SevenNet-l3i5 (machine-learned potential) run on NiAs-type CrTe, under biaxial strain of +1.2% in the (11-20) plane finished: strain energy Es = 1.379 meV atom⁻¹, average of the two in-plane principal stresses (tension taken as positive) = 0.784 GPa
MACE-MPA-0 (machine-learned potential) run on tetragonal Al5P2As3 [I-4m2], [100] axis strained by +2%, remaining dimensions unchanged finished: strain energy Es = 4.100 meV atom⁻¹, uniaxial normal stress (compression negative) = 2.914 GPa